r2SCAN+rVV10 gives a surface Ta atom (bonded to 5 N, and to C of the adsorbate; 0.5 Å below the adsorbate-free surface's top heavy atom; one of 2 alike) beside reacted InMe3 (split into CH3In (on Ta) and 2 × CH3 (on Ta)) on structurally distorted (100)-oriented cubic TaN with a bare surface (areal coverage of 0.65 per square nanometer) (remark: the thin slab distorts; the surface is metastable, as it has a lower form; other products may be lower) a minimum bond distance r_min(Ta–N) of 2.17 Å, a Ta-N bond length (max) of 2.34 Å and a bond length between surface Ta and adsorbate C of 2.23 Å.